crystal, case, functional, remark, "avg. reaction energy, zero to current coverage [eV]"
"S-covered Ag(111) at a coverage of 1.2 S atoms/nm², starting from the clean surface", "reaction S(g) → S(surface), simulation cell with a 0.86 nm² cross-section parallel to the surface", r2SCAN+rVV10, this method missed its lab check, -3.93